Simulation summary

Within PET-OMAD-S (machine-learned potential), zinc tin nitride (ZnSnN2) in R3m is found to have a lowest Γ-point phonon frequency excluding acoustic modes (imaginary reported as negative) of 88.77 cm⁻¹.
Within DFT-PBE, O3-sodium cobalt oxide in R-3m (under an applied pressure of 20 GPa) is found to have a lowest Γ-point phonon frequency excluding acoustic modes (imaginary reported as negative) of 252.7 cm⁻¹.
PdPtBr8 in Imm2 was studied in RPBE, where its lowest Γ-point phonon frequency excluding acoustic modes (imaginary reported as negative) equals 13.86 cm⁻¹.
Within SevenNet-0 (machine-learned potential), MnPtCoNi5 in Pmmm is found to have a lowest Γ-point phonon frequency excluding acoustic modes (imaginary reported as negative) of 85.98 cm⁻¹.
Pt2ZrLi in Fm-3m (under an applied pressure of 6 GPa) was studied in DFT-PBEsol, where its lowest Γ-point phonon frequency excluding acoustic modes (imaginary reported as negative) equals 104.5 cm⁻¹.
Within PET-MAD-S 1.6 (machine-learned potential), ordered InSe0.25S0.75 in Pm (remark: doubtful: it relaxed to a cell whose proportions differ from the given one's by over 8%) is found to have a lowest Γ-point phonon frequency excluding acoustic modes (imaginary reported as negative) of 39.04 cm⁻¹.
WC-type niobium nitride in P-6m2 was studied in DFT-r2SCAN, where its lowest Γ-point phonon frequency excluding acoustic modes (imaginary reported as negative) equals 520.9 cm⁻¹.
Within PET-OMat-S (machine-learned potential), Y2GaBN4 in Pm is found to have a lowest Γ-point phonon frequency excluding acoustic modes (imaginary reported as negative) of -414.1 cm⁻¹.